GW (G₀W₀@PBE) run on ZnHgS2 (P3m1) finished: computed band-gap energy = 0.92 eV